Calculated properties

Q: What does PBE+D3 give for Mg2ZnAl2Si3N8 (space group Pm) (remark: doubtful: it includes the strain energy of another functional's geometry)?
A: The formation enthalpy is -1.04 eV atom⁻¹.

Task: estimate the PBE result for B20 CoSi (space group P213) (remark: doubtful: it includes the strain energy of another functional's geometry).
Answer: formation enthalpy -0.58 eV atom⁻¹
Measurements on it find a formation enthalpy of -100.4 kJ/mol (298 K).